Computed values

[r2SCAN+rVV10] KCa7GaSn6Te7O42 (#1): bulk modulus = 106 GPa
[r2SCAN] Ag2Co2O7 (#227): density = 6.67 g/cm³, energy above competing phases = 165 meV/atom, cohesive energy = 3.76 eV/atom, states at Fermi level = 0.48 per eV per atom